{"compound": "orthorhombic In3GaAs2Sb2", "space_group": "Pmm2, no. 25", "system": "tin atom occupying an antimony lattice site, 1 in 8", "method": "optB88-vdW", "computed gap between filled and empty levels [eV]": 0.000}
{"compound": "tetragonal ordered Ta0.5Nb0.5O2", "space_group": "I41, no. 80", "system": "neutral missing oxygen atom (site 4 of 4), 24-atom cell", "method": "SCAN+rVV10", "computed gap between filled and empty levels [eV]": 0.100}
{"compound": "monoclinic In3Ga4AlSb8", "space_group": "Cm, no. 8", "system": "neutral antisite aluminum on the antimony sublattice (site 7 of 8), 48-atom cell", "method": "DFT-HSE06", "computed gap between filled and empty levels [eV]": 0.000}
{"compound": "rhombohedral MgCN2", "space_group": "R-3m, no. 166", "system": "antimony atom occupying a carbon lattice site, 1 in 8", "method": "BEEF-vdW", "computed gap between filled and empty levels [eV]": 0.312}
{"compound": "β-HgS", "space_group": "F-43m, no. 216", "system": "tellurium atom occupying a mercury lattice site, 1 in 16", "method": "DFT-HSE06", "computed gap between filled and empty levels [eV]": 0.439}
{"compound": "hexagonal NaTlO2", "space_group": "P63/mmc, no. 194", "system": "neutral missing oxygen atom, 32-atom cell", "method": "DFT-PBEsol", "computed gap between filled and empty levels [eV]": 0.189}
{"compound": "Sc2Pd", "space_group": "Fd-3m", "system": "Zr substituting for Sc (14-fold site), 1 in 16", "method": "r2SCAN+D3(BJ)", "computed gap between filled and empty levels [eV]": 0.000}
{"compound": "monoclinic In5Ga2As3Sb4", "space_group": "Cm, no. 8", "system": "zinc atom occupying a gallium lattice site (next to 1 As and 3 Sb), 1 in 6", "method": "DFT-r2SCAN", "computed gap between filled and empty levels [eV]": 0.000}